First-principles data

regular Si-O bond in the interfacial region of orthorhombic HfO₂(100) on amorphous SiO₂, 0.6 Å into the amorphous SiO2 from interface 1, total charge 0, reaction: Si-O + H2 → Si-H + H-O / HSE06 (remark: one path at one site in one model; may include a change elsewhere in the stack; not checked against measurements) / energy of the initial state relative to the neutral site alone and H2 in the gas: -0.02 eV / energy of the transition state relative to the neutral site alone and H2 in the gas: 2.78 eV / energy of the final state relative to the neutral site alone and H2 in the gas: 2.15 eV
oxygen vacancy near the HfSiO₄/Si(001) interface, 0.4 Å into the amorphous HfSiO4 from interface 1, the upper (001) face of Si against HfSiO4, total charge 0, reaction: the O vacancy + H2 → 2 H on its cations / r²SCAN+rVV10 (remark: one path at one site in one model; not checked against measurements) / energy of the initial state relative to the neutral site alone and H2 in the gas: 0.37 eV / energy of the transition state relative to the neutral site alone and H2 in the gas: 1.12 eV / energy of the final state relative to the neutral site alone and H2 in the gas: 0.15 eV